First-principles data

Calculations on an isolated F adatom on W(211) with DFT (PBEsol) yield a distance to the nearest W atom (at its lowest site) of 2.08 Å, a height above the clean surface's outermost atom (at its lowest site) of 1.63 Å, a Bader charge (at its lowest site) of -0.70 e and a magnitude of its Hirshfeld spin moment (at its lowest site) of 0.00 μB.